* baddeleyite (O$_2$Zr), complex formed by a Ti substitutional on Zr and a Si substitutional on Zr, charge +1, spin 1/2, about C1 symmetry, nucleus: Si with 4 O at 1.64 to 1.68 Å, part of the defect, 2.83 Å from the atom with the most spin: DD-PBE0 on HSE06 geometries (remark: a lower, rearranged state exists) net spin on the atom (in its Voronoi cell) -0.004 electrons
* 2×1-reconstructed Si(100) slab with both atoms of every dimer singly F-terminated, surface Si atom (bonded to F and 2 Si, and to F of the adsorbate; 1.5 Å below the adsorbate-free surface's top heavy atom) beside reacted hexafluorobutadiene (split into C4F5 (on Si) and F (on Si)), adsorbed at a surface density of 0.85 × 10¹⁴ per cm²: r2SCAN ΔSCF on r2SCAN+rVV10 geometries (remark: its lab check passed, but had no case like this; other products may be lower) core-level Si 2p3/2 binding energy (from the vacuum level of the adsorbate-free surface, calibrated to one measured line) 107.84 eV, core-level Si 2p3/2 binding-energy shift (relative to the substrate's own line) 2.30 eV, initial-state part of the Si 2p3/2 shift (relative to the substrate's own line) 1.38 eV, final-state (screening) part of the Si 2p3/2 shift (relative to the substrate's own line) 0.92 eV
* amorphous ZnSnO$_3$ network, reaction Sn-O + HF → Sn-F + H-O of one molecule with one Sn-O bond, pristine network, typical Sn–O bond of 1.96 Å (attacked Sn: 5 O, leaving O: 1 Sn, 2 Zn at 110° and 112° to the bond): r2SCAN+rVV10 (remark: a learned potential made the glass) Bader charge of the attacked Sn 2.46 e, Bader charge of the leaving O -1.24 e
* dissociation of adsorbed CH$_3$CH$_2$I into C$_2$H$_5$* and I* on Ir(111) bearing 1.9 hexafluoroacetylacetonate per nm², 1.61 nm² cell, hfac: hexafluoroacetylacetonate: r2SCAN+rVV10//rev-vdW-DF2 (remark: the same calculation in rev-vdW-DF2 missed its lab check on clean surfaces' barriers; any barrier to entering the layer is left out; further bonds break past the saddle) energy of the transition state relative to the gas-phase reactant -1.22 eV